Formula	Space group	Theory	Energy width ΔE of the hyperbolic window [eV]	Mean interband ε″ (800–2500 nm)
AgAu2Zn8	Immm	r²SCAN	0.00	48
Y3Zn4Ga4	Immm	r²SCAN	0.00	33
Ni2PdSi	Cmcm	r²SCAN	0.00	33
Sr2Pt3Cu	R-3m	r²SCAN	0.00	27
Fe4Zn	Fmmm	r²SCAN	0.00	27
LaY4Mg	P4/mmm	r²SCAN	0.00	29
BaY5Zn6	Cmmm	r²SCAN	0.00	26
Y4MgAu5	P4/mmm	r²SCAN	0.00	34
ScZr2	Cmcm	r²SCAN	0.00	38
FeNi5	Cmmm	r²SCAN	0.00	36
SrMg2InGa	I4mm	r²SCAN	0.00	16
CaIn6	P4/nbm	r²SCAN	0.00	52
PdIn	Cmcm	r²SCAN	0.00	24
SrLa2YSe4	P2/m	r²SCAN+rVV10	0.00	5.1
Zr2V3Mn	R-3m	r²SCAN	0.00	45
Y6PdAu5	Cmmm	r²SCAN	0.00	25
MgTiRh	P4/nmm	r²SCAN	0.00	38
Ag4Zn2Al5	C2/m	r²SCAN	0.00	49
CaAuZn3	Cmcm	r²SCAN	0.00	38
Sc4Rh2PdIn	R-3m	r²SCAN	0.00	28
Ba2AgAu3Al4	P-4m2	r²SCAN	0.00	41
BaMgZn2Ga	Imm2	r²SCAN	0.00	30
Y3Cu7Zn2	R-3m	r²SCAN	0.00	54
La3Pd3Zn8	Immm	r²SCAN	0.00	50